Computed values

Ga₄HgSb₄Te in R3m was studied in r²SCAN with the gap of HSE06, with independent particles, where its imaginary part of the film's refractive index at 248 nm equals 2.84 and its refractive index n of the film at 248 nm equals 1.93. Er3CuAl3Si2 in P-62m was studied in r²SCAN with the coupling to phonons, where its linear specific heat coefficient γel (r2SCAN, incl. any SOC correction) equals 10.72 mJ/(mol K²). Within r²SCAN+rVV10, AgBa (102) in Pnma is found to have a surface energy γ of 0.6 J/m^2. Ag2Au3Zn3 in Immm was studied in Meep, on r²SCAN, where its wire-grid PER at 193 nm equals 11.7 dB and its transmittance of the wire-grid polariser at a wavelength of 193 nm equals 23 %. Li₅O₄Sc in Pbca (temperature: 300) was studied in Boltzmann equation in r²SCAN, where its mean fractional phonon linewidth at room temperature from r²SCAN Boltzmann transport calculations equals 3.03 % and its relative coherence contribution to the lattice thermal conductivity at room temperature (BTE, r2SCAN) equals 22.74 %. Na6MgCl8 in Fm-3m was studied in HSE, where its net spin moment equals 0.0 μ_B/atom. Within r²SCAN+U+rVV10, Br₄Mn in C2/c is found to have a net spin moment of 0.6 μ_B/atom. Ga₄Mg₄Sm₃ in Immm was studied in r²SCAN, where its density ρ equals 5.57 g/cm³, its formation energy with respect to competing phases equals 10 meV per atom and its total DOS at the Fermi energy equals 0.28 per eV per atom. AlGaSb₂ in R3m was studied in HSE, where its cell volume per atom equals 29 Å³/atom. Mo₃NZn₃ in Fd-3m was studied in HSE, where its theoretical electronic band gap equals 0.0 eV. Within an optimally tuned hybrid (PBE-based), IO₆ScSr in P-31c is found to have a tuned fraction of short-range exact exchange of 28.4 % and a ⟨r²⟩ − ⟨r⟩² of the Wannier function used for tuning of 1.34 Å². Within r²SCAN, AgAlS₄Zn₂ in I-4 (temperature: 300) is found to have a phonon thermal conductivity κph in the direction where it is highest, from the Boltzmann equation with r2SCAN at room temperature of 4.10 W m-1 K-1, a mean κ_lat at room temperature with no phonon–isotope scattering (r2SCAN phonon BTE) of 3.88 W m-1 K-1, a four-phonon (4ph) share of scattering among the phonons responsible for heat transport at room temperature from the Peierls–Boltzmann equation in r2SCAN of 18.1 %, a cutoff MFP giving half of the total lattice thermal conductivity at room temperature by the BTE with the r2SCAN meta-GGA of 136.4 nm, a κ_lat along the a axis at room temperature from the phonon Boltzmann equation in r2SCAN of 4.10 W m-1 K-1 and a b-axis lattice thermal conductivity at room temperature from the Boltzmann transport equation with r2SCAN of 4.10 W m-1 K-1.